According to r²SCAN on HSE06 geometries, the complex formed by Si incorporated on the Al sublattice and Zr incorporated on the Al sublattice (Si_Al–Zr_Al) in wurtzite AlN (charge 0, spin 1, about C1 symmetry, nucleus: Al with 4 N at 1.87 to 1.92 Å, 2.88 Å from the atom with the most spin) has a quadrupole coupling constant CQ(²⁷Al) of -2.09 MHz and an integrated spin magnetization in the atom's Voronoi volume of 0.052 electrons.